reaction AlH3I* + Cu* → AlH2I* + CuH* on Cu(111)
functional: optB88-vdW//rev-vdW-DF2
remark: the same calculation in rev-vdW-DF2 missed its lab check; a bond is so stretched that an adsorbate may be little more than its pieces
activation barrier from the separately adsorbed reactants: 0.17 eV

surface reaction NiCl2(ads) + SiCl3(ads) → NiCl(ads) + SiCl4(ads) on Si-terminated NiSi2(111)
functional: optB88-vdW//rev-vdW-DF2
remark: the same calculation in rev-vdW-DF2 missed its lab check; a lower minimum lies just before the saddle; only an estimate, as no saddle converged; further bonds break past the saddle
activation barrier from the separately adsorbed reactants: 0.67 eV

surface reaction NH2(ads) + O(ads) → NH(ads) + OH(ads) on W(110)
functional: RPBE//rev-vdW-DF2
activation barrier from the separately adsorbed reactants: 1.23 eV

Al(CH3CH(CH2)CH3)2* + RhF6* → Al(CH3CH(CH2)CH3)2F* + RhF5* on the Al/Rh-terminated RhAl(110) surface
functional: rev-vdW-DF2
remark: this method missed its lab check; a lower minimum lies just before the saddle; further bonds break past the saddle; the top lies below the separated reactants or products
activation barrier from the separately adsorbed reactants: -1.25 eV

surface reaction CHCHCCCH2CHC(ads) + O(ads) → CCHCH2CCCHC(ads) + OH(ads) on Ir(111)
functional: rev-vdW-DF2
remark: this method missed its lab check; a much lower path may exist
activation barrier from the separately adsorbed reactants: 1.72 eV

reaction Mo((CH3)3CN)2Cl2* + O* → Mo(CH3C(CH2)(CH3)N)((CH3)3CN)Cl2* + OH* on Mo(110)
functional: RPBE//rev-vdW-DF2
activation barrier from the separately adsorbed reactants: 1.94 eV

the reaction MoO2Cl2* + SiI3* → MoO2Cl* + SiClI3* on Si-terminated Mo3Si(110)
functional: RPBE//rev-vdW-DF2
remark: close to its periodic image, so may depend on the cell's size; further bonds break past the saddle
activation barrier from the separately adsorbed reactants: 1.26 eV

surface reaction CH2NC(ads) + O(ads) → CHNC(ads) + OH(ads) on Co(0001)
functional: RPBE//rev-vdW-DF2
activation barrier from the separately adsorbed reactants: 1.49 eV

surface reaction RuCl2(CO)3(ads) + Zn(ads) → RuCl(CO)3(ads) + ZnCl(ads) on Ru(0001)
functional: optB88-vdW//rev-vdW-DF2
remark: the same calculation in rev-vdW-DF2 missed its lab check; only an estimate, as no saddle converged
activation barrier from the separately adsorbed reactants: 0.42 eV

surface reaction N2H4(ads) + Cl(ads) → NH2NH(ads) + HCl(ads) on Rh(111)
functional: rev-vdW-DF2
remark: this method missed its lab check
activation barrier from the separately adsorbed reactants: 1.49 eV

Pt(CH2CHCH2)(ad) + H(ad) → Pt(ad) + CH3CHCH2(ad) on PtSi(011) (Si termination, b < a < c)
functional: optB88-vdW//rev-vdW-DF2
remark: the same calculation in rev-vdW-DF2 missed its lab check; the saddle is mainly another motion than the bond's breaking
activation barrier from the separately adsorbed reactants: 1.47 eV

surface reaction Al(CH3)2(ads) + TiCl4(ads) → Al(CH3)2Cl(ads) + TiCl3(ads) on Al-terminated Al3Ti(110)
functional: optB88-vdW//rev-vdW-DF2
remark: the same calculation in rev-vdW-DF2 missed its lab check; further bonds break past the saddle
activation barrier from the separately adsorbed reactants: 0.50 eV

reaction TiCpCl3* + Si* → TiCpCl2* + SiCl* on Si-terminated C49-TiSi2(021) (axes a < c < b)
functional: rev-vdW-DF2
remark: this method missed its lab check; a lower path, on which other bonds change too, may exist; the barrier may be too low, as DFT didn't follow the whole path
activation barrier from the separately adsorbed reactants: 0.32 eV

reaction acac* + HI* → Hacac* + I* on Ni(111), Hacac: acetylacetone (enol), acac: acetylacetonate
functional: rev-vdW-DF2
remark: this method missed its lab check
activation barrier from the separately adsorbed reactants: 0.09 eV

the reaction H2* + Br* → HBr* + H* on Si-terminated TiSi(210) (axes b < c < a)
functional: r²SCAN+rVV10//rev-vdW-DF2
remark: the same calculation in rev-vdW-DF2 missed its lab check
activation barrier from the separately adsorbed reactants: 1.58 eV

the reaction Al(CH3CH(CH2)CH3)3Cl* + Ir(CO)3* → Al(CH3CH(CH2)CH3)2Cl* + Ir(CH3CH(CH2)CH3)(CO)3* on Al/Ir-terminated IrAl(110)
functional: RPBE//rev-vdW-DF2
remark: a bond is so stretched that an adsorbate may be little more than its pieces; the barrier may be far too high, as the path may not begin at the reactant's lowest pose; the path may not begin at the reactant's pose
activation barrier from the separately adsorbed reactants: 1.51 eV

Ta(CH3O)2* + H* → Ta(CH3O)* + CH3OH* on Al-terminated Al3Ta(110)
functional: r²SCAN+rVV10//rev-vdW-DF2
remark: the same calculation in rev-vdW-DF2 missed its lab check; the saddle is only one stage's, and another may be higher; DFT didn't follow the whole path
activation barrier from the separately adsorbed reactants: 1.59 eV

the reaction ScCp2Cl* + AlI2* → ScCp2* + AlClI2* on Al/Sc-terminated Al3Sc(111)
functional: RPBE//rev-vdW-DF2
activation barrier from the separately adsorbed reactants: 0.59 eV

reaction Mo(Cp)* + H* → Mo* + CpH* on Mo/Si-terminated tetragonal MoSi2(110)
functional: optB88-vdW//rev-vdW-DF2
remark: the same calculation in rev-vdW-DF2 missed its lab check; the saddle has no imaginary mode on a rigid slab; the saddle is only one stage's, and another may be higher; DFT didn't follow the whole path
activation barrier from the separately adsorbed reactants: 2.12 eV

reaction WF* + H* → W* + HF* on Si-terminated tetragonal WSi2(112)
functional: RPBE//rev-vdW-DF2
remark: a much lower path may exist
activation barrier from the separately adsorbed reactants: 3.35 eV

the reaction Co(tmeda)Cl2* + AlH3* → Co(tmeda)Cl* + AlH3Cl* on Al/Co-terminated CoAl(110), tmeda: tetramethylethylenediamine
functional: rev-vdW-DF2
remark: this method missed its lab check; only an estimate, as no saddle converged; further bonds break past the saddle
activation barrier from the separately adsorbed reactants: 0.13 eV

reaction Al(C2H5)* + H* → Al* + C2H6* on Al-terminated γ-TiAl(110)
functional: RPBE//rev-vdW-DF2
activation barrier from the separately adsorbed reactants: 2.11 eV

reaction RuCl4* + Si* → RuCl3* + SiCl* on Ru/Si-terminated CsCl-type RuSi(110)
functional: RPBE//rev-vdW-DF2
remark: the barrier may be too low, as DFT didn't follow the whole path
activation barrier from the separately adsorbed reactants: 0.43 eV

reaction Si3H8* + Cl* → SiH3SiH2SiH2* + HCl* on Sc/Si-terminated ScSi(010) (axes c < a < b)
functional: optB88-vdW//rev-vdW-DF2
remark: the same calculation in rev-vdW-DF2 missed its lab check; the program warned about an electronic state; freeing the products takes more than this barrier; only an estimate, as no saddle converged; a reactant or product has no intact minimum
activation barrier from the separately adsorbed reactants: 2.21 eV